{"compound": "triclinic CuC2N3H2", "space_group": "P-1", "method": "r2SCAN+rVV10", "magnetic moment [μB/atom]": 0.0}
{"compound": "trigonal Ti(CO3)2", "space_group": "P-3", "method": "r2SCAN+rVV10", "magnetic moment [μB/atom]": 0.0}
{"compound": "rhombohedral HgIn4As4Se", "space_group": "R3m", "method": "r²SCAN", "magnetic moment [μB/atom]": 0.0}
{"compound": "orthorhombic Gd3Pd2", "space_group": "Pbam", "method": "r²SCAN", "remark": "the magnetic order is undecided", "magnetic moment [μB/atom]": 0.0}
{"compound": "triclinic K11In6Bi9", "space_group": "P-1", "method": "r2SCAN+rVV10", "magnetic moment [μB/atom]": 0.0}
{"compound": "Sr2La2O5", "space_group": "Cc", "method": "HSE06", "magnetic moment [μB/atom]": 0.0}
{"compound": "monoclinic SrMgP2O7", "space_group": "P21/c", "method": "r²SCAN", "magnetic moment [μB/atom]": 0.0}
{"compound": "tetragonal CuAu2AsS4", "space_group": "I-42m", "method": "HSE06", "magnetic moment [μB/atom]": 0.0}
{"compound": "rhombohedral Zn15Ti16SnO48", "space_group": "R3", "method": "r2SCANh", "remark": "the magnetic order is undecided", "magnetic moment [μB/atom]": 0.0}
{"compound": "monoclinic Ca3Al2P4", "space_group": "C2/c", "method": "r²SCAN", "magnetic moment [μB/atom]": 0.0}
{"compound": "triclinic SrPt7(SO4)8", "space_group": "P-1", "method": "HSE06", "magnetic moment [μB/atom]": 0.0}
{"compound": "monoclinic LiCa8Mn15Sb16", "space_group": "Cm", "method": "r2SCAN+rVV10", "magnetic moment [μB/atom]": 0.1}